Calculated properties

| Compound | System | Theory | Remark | Charge state stable throughout the band gap of amorphous InGaZn4O7 [e] |
|---|---|---|---|---|
| H interstitial near the amorphous Al2O3/amorphous InGaZn4O7 interface | d = 1.1 Å from interface 1 into a-Al2O3, bonding: 1 O (q = +1), 1 Ga + 1 Zn (q = -1) | hybrid DFT (HSE06) | one site in one model; shallow levels aren't counted | 1 |
| missing O atom with H added, near the boundary of amorphous HfO2 on amorphous InGaZn4O7 | 1.8 Å from interface 1 on the amorphous InGaZn4O7 side | DFT (r2SCAN) | one site in one model; shallow levels aren't counted; the passivant doesn't stay bonded at the defect | 3 |